| Crystal | Symmetry | Case | Theory | Remark | Surface energy σ [J m⁻²] |
|---|---|---|---|---|---|
| Zr2PtNi2 | P4/mbm | (100) surface, 6.9 Å film | DFT-HSE06 | doubtful: it includes the strain energy of another functional's geometry | 2.12 |
| monoclinic ZnHgCdS3(100) surface | P21 | 6.0 Å thick film | Stillinger-Weber (force field) | - | 0.82 |
| tetragonal Au2SiTe4(101) surface | I-42m | 10.4 Å thick film | DFT-r2SCAN | - | 0.21 |
| rhombohedral InCdSbSe(11-20) surface | R3m | 6.7 Å thick film | DFT-HSE06 | - | 0.36 |